DFT results

compound & symmetry & case & functional & result \\
\hline
NaBeAsO4 & I-4 & - & derived from diffusion Monte Carlo on cohesion (with LDA's fixed nodes) and from the RPA on formation and cohesion (on r2SCAN's orbitals) & shortfall of the RPA's cohesive energy 0.20 eV per atom \\
Pr2SnSi2Se8 & Cc & - & r²SCAN & shear modulus 13 GPa; Young's modulus 33 GPa \\
ZrAuIn & F-43m & - & HSE & calculated least direct gap 0.88 eV \\
TiNb2C3 & P-3m1 & - & r²SCAN & density 6.85 g/cm³; energy above competing phases 10 meV/atom; cohesive energy 7.50 eV/atom; states at Fermi level 0.31 per eV per atom \\
MoNi4As2 & P42/mnm & (111) surface, no spin & r²SCAN & surface energy 1.2 J/m2 \\
ZrPd15In4 & P4/mmm & (001) surface & r²SCAN & surface energy 1.3 J/m2 \\
SiAs4S8 & F-43m & - & diffusion Monte Carlo on cohesion (with LDA's fixed nodes) & cohesive energy by diffusion Monte Carlo 3.18 eV per atom \\
L10 CoNi & P4/mmm & - & r²SCAN & magnetisation μ0M in r2SCAN 1.42 T \\